- LaIr2SiGe in I212121: SOGGA (remark: doubtful: it includes the strain energy of another functional's geometry) energy of mixing from LaIr2Ge2 and LaIr2Si2 in the P4/nmm structure 3.094 meV/atom